The band of the antisymmetric C-H stretch of CH3 bonded to N (the higher in wavenumber of 2 such; 2 modes per cell) at the reacting site after the step SiMe3(NMe2) → SiMe3* + NMe2* on bare InP(110) (1.5 nm² cell) was studied in rev-vdW-DF2 (remark: the product may have lower forms), where its avg. bond length (stretching bonds) equals 1.105 Å. Pbcn-phase HfO2 with Y substituting 6.25% of the cations, compensated by O vacancies at 1.56% of O sites (-2% biaxial strain relative to the polar phase's (001) plane, lowest-energy orientation for this phase, one Hf30Y2O63 SQS cell) was studied in r2SCAN+rVV10, where its mean Bader charge on Y atoms equals 2.25 e, its mean Bader charge on Hf atoms equals 2.73 e and its mean Bader charge on O atoms equals -1.37 e. A F–Mg defect pair (F(O)–Mg(Si)) in alpha-quartz SiO2 (P3221) (overall spin moment 1 μB when the defect charge is +2, 0 μB when it is +1) was studied in HSE06 (remark: it has rearranged away from the named sites; such barriers missed their lab check, and real ones can be far lower), where its classical hole-capture energy barrier from the crossing of the configuration-coordinate curves, initial charge +1 equals 0.16 eV. An F atom (bonded to C, and to Ti of the surface; one of 2 alike) of intact adsorbed hexafluorobutadiene on bare TiN(100) (coverage 0.86 per nm²) was studied in RPBE ΔSCF on r2SCAN+rVV10 geometries (remark: not checked against measurements; partly dissociated, with a bond stretched by over 18%; at best metastable, as a reacted form is lower), where its core-level F 1s binding-energy shift (relative to F bonded to C in gaseous C4F6, which has several such atoms, after adding the adsorbate-free surface's work function) equals -6.61 eV. the transition state of the gas-phase silylation Pt(CH3)2(cod) + SiH2Cl2 → Pt(SiHCl2)(CH3)(cod) + CH4 (singlet path, step 2 of 2; cod: 1,5-cyclooctadiene) was studied in ωB97X-D3(BJ), where its H–C separation for the bond created by the reaction equals 1.58 Å and its Mayer bond index of the H-C bond that the reaction creates equals 0.38. A surface O atom (bonded to H and 2 Ti; donating an H bond to Br; 1.2 Å below the adsorbate-free surface's top heavy atom) beside reacted HBr (split into Br (on Ti) and H (on O)) on chlorinated rutile TiO2(110), with 2.6 terminal Cl and 2.6 bridging Cl per nm² (0.87 nm⁻² coverage) was studied in r2SCAN on r2SCAN+rVV10 geometries (remark: other products may be lower), where its net Bader charge of the oxygen atom in the ground state equals -1.23 e and its Bader atomic charge q(O) in the core-hole final state, hole charge counted equals -0.83 e. The etch step (*N)2(*NH)Si(NH2) + HCl(g) → (*N)2(*NH)SiCl + NH3(g) (HCl replacing NH2) on a-Si3N4 (NH2 areal density = 4.3 nm⁻², NH areal density = 4.3 nm⁻²) (reaction site: Si, initial bonds to N: 1.71, 1.71, 1.81 and 1.85 Å, bond broken: 1.71 Å, cell area: 1.16 nm²) was studied in rev-vdW-DF2//r2SCAN+rVV10 (remark: r2SCAN+rVV10 missed its lab check on barriers; a higher saddle may lie on the way; its edge-sharing tetrahedra may be unusually reactive; one patch of a glass that a learned potential made; one site of one small amorphous model; the saddle covers only a later part of the step; the saddle covers only part of the step; the surface is metastable, as it has a lower form), where its activation energy of the reverse reaction starting from the adsorbed products equals 1.20 eV. Within PBEsol ΔSCF on r2SCAN+rVV10 geometries, a Zr atom (in C9H17N2Zr; bonded to 2 N and 5 C, and to 2 N and Al of the surface) of reacted ZrCp(NMe2)3 (split into C9H17N2Zr (on Al and N) and C2H6N (on Al)) on clean (10-10) surface of AlN (0.59 nm⁻² coverage) (remark: not checked against measurements; other products may be lower; less sure, as electrons probably drifted into a level that the hole pulls down; less sure for a transition metal in a compound) is found to have a zirconium 3d5/2 core-level binding-energy shift relative to gas-phase CpZr(NMe2)3 Zr bonded to 3 N and 5 C of 1.24 eV.